compound & space group & theory & onset of strong absorption (10 per μm) [eV] & reflectance at 589 nm [%] & refractive index at 589 nm & extinction coefficient at 589 nm & refractive index at 193 nm & extinction coefficient at 193 nm \\
\hline
Cu1 Na2 P1 S4 & I$\bar{4}$2m, #121 & HSE & 3.009 & 18.01 & 2.475 & 0.000 & 2.082 & 1.174 \\